First-principles data

Formula	Space group	Case	Theory	Remark	Result
Sn$_3$Au$_{12}$Sb	#42	-	SOGGA	doubtful: it includes the strain energy of another functional's geometry	E$_f$ -0.07 eV per atom
SnPt2Se6	C2/m	-1% uniaxial strain along [010]	LDA	-	calculated E$_g$ (direct) 1.002 eV
Cd2STe	R3m	-	PBEsol	-	lowest zone-centre optic mode frequency (negative when imaginary) 33.85 cm^-1
GeAs$_4$S$_7$	#164	-	TASK	-	average electron effective mass 0.44 m0